Calculated properties

formula, symmetry, system, theory, remark, result
Cd4SSe2Te, No. 10, -, DFT-PBEsol, -, volume per atom 22.8 Å^3/atom
Cd2InBiO6, No. 146, -, PBE0+SOC, -, calculated energy band gap 2.17 eV
Au2CuSbSe4, No. 121, at 1.5 GPa, DFT-PBEsol, -, calculated energy band gap 0.00 eV
Au2In3Ag, No. 115, -, r2SCAN+SOC, -, enthalpy of formation -0.23 eV/atom
TiPtAl, No. 194, -1.2% uniaxial strain along [11-20], DFT-r2SCAN, -, calculated energy band gap 0.00 eV
SrHgSn, No. 186, -1% uniaxial strain along [0001], PET-MAD-S 1.6 (machine-learned potential), without LO-TO splitting, maximum zone-center phonon frequency (no LO-TO splitting) 136 cm⁻¹
FeNi5, No. 123, -, HSEsol, -, total magnetic moment per atom 1.17 μB per atom
In4AlSb4As, No. 44, -, DFT-PBEsol, -, enthalpy of formation -0.10 eV/atom
Na3AsS4, Pmn21, on the lattice of Ag3AsS4, DFT-HSE06, -, calculated min. direct gap 3.029 eV
FeIr2Rh, I-4m2, at 2 GPa, LDA (VWN), -, total magnetic moment per atom 0.65 μB per atom
ordered Sc0.5In0.5N, No. 129, -, DFT-PBEsol, -, calculated min. direct gap 0.538 eV
BaZnO2, P3121, -3.6% uniaxial strain along [0001], MACE-MPA-0+D3(BJ) (machine-learned potential), -, "strain-induced change in total energy 5.934 meV atom⁻¹; uniaxial stress (+ tensile, − compressive) -3.098 GPa"
Li2CdGeSe2Te2, No. 42, "+2% biaxial strain in the (010) plane, other dimensions held", DFT-HSE06, -, lowest optical-branch frequency at the BZ center (negative for an imaginary mode) 45.82 cm⁻¹
InGa2PSb2, P3m1, -, DFT-r2SCAN, -, electronic density of states near the Fermi level (within about 0.2 eV) 0.073 states/eV per atom
LiZn2InSe4, No. 121, -, DFT-PBEsol, -, enthalpy of formation -0.75 eV/atom
AcSCl, F-43m, -0.5% biaxial strain in the (111) plane, DFT-r2SCAN, -, ε(0) 11.8